Formula; Symmetry; Case; Method; Remark; Result
Ga2TeS; -; sheet; HSE06 hybrid DFT; -; ionization potential 6.0 eV
(110)-oriented Pb3Sn2S3Se2 surface; I4mm; 5.9-Å-thick slab; r2SCAN meta-GGA; -; surface energy 0.1 J/m²
(010)-oriented PbGe2F6 surface; C2/m; 10.4-Å-thick slab; r2SCAN meta-GGA; -; calculated smallest direct gap 4.068 eV
(101)-oriented intermetallic Mg2Y3Sc surface; P4/mmm; 3.5-Å-thick slab; GGA-PBEsol; -; density of states within about 0.2 eV of the Fermi level 2.544 states/eV per atom
MgRuNiGa; F-43m; (110) surface, 4.2 Å film; BEEF-vdW; -; density of states within about 0.2 eV of the Fermi level 1.229 states/eV per atom
rhodium zinc boride (Rh6Zn5B); Immm; -; r2SCAN meta-GGA; -; formation energy -0.4 eV per atom
ZrPd2Cu; -; (100) film, about 8 Å thick ({110} on the underlying tetragonal axes); vdW-DF3-opt1; -; density of states within about 0.2 eV of the Fermi level 0.887 states/eV per atom
Al3As2Sb; P63mc; tin on the arsenic site (SnAs) (site 1 of 2), 1/16 substitution; HLE16; doubtful: the moment doesn't fit the electron count, so bands are partly filled on this k-mesh; "calculated widest gap near the Fermi level 0.735 eV; calculated gap between filled and empty levels 0.000 eV"
indium gallium antimonide (In5GaSb6); C2; (100) face, 13.7-Å-thick slab; r2SCAN meta-GGA; -; calculated band gap 0.7 eV
(10-10)-oriented intermetallic Sc2ZnAl3 surface; P63/mmc; 4.6-Å-thick slab; HISS; -; work function 3.8 eV
potassium sodium yttrium iodide (K2NaYI6); R3; tellurium on the iodine site (TeI) (site 2 of 2), 1/18 substitution; ωB97X; doubtful; calculated widest gap near the Fermi level 5.782 eV
(110)-oriented intermetallic MgZrRhIn surface; F-43m; 4.6-Å-thick slab; LDA+SOC; -; work function 4.0 eV